Calculated properties

When Cu on Zn's site next to S on O's site in wurtzite ZnO (P63mc) (charge 0, spin 1/2, about Cs symmetry, nucleus: Zn with 3 O at 1.96 Å and 1 S at 2.25 Å, 3.66 Å from the atom with the most spin, mean of 2 alike) is calculated with PBEsol on HSE06 geometries, the quadrupole coupling eQVzz/h of ⁶⁷Zn is 8.73 MHz and the net spin on the atom (in its Voronoi cell) is 0.006 electrons.

When a zinc dopant on an aluminum site complexed with a carbon dopant on an aluminum site in sapphire (Al$_2$O$_3$) (charge +1, spin 1/2, about C1 symmetry, nucleus: Zn with 5 O at 1.93 to 2.14 Å, part of the defect, 1.94 Å from the atom with the most spin) is calculated with PBEsol on HSE06 geometries, the quadrupole coupling eQVzz/h of ⁶⁷Zn is 20.1 MHz and the net spin on the atom (in its Voronoi cell) is 0.059 electrons.